Computed values

QSGW with the vertex predicts that Ca₂YBiO₆ (R3) has a fundamental gap from vertex-corrected quasiparticle self-consistent GW of 4.86 eV and a minimum direct band gap from QSGW with vertex corrections of 5.04 eV.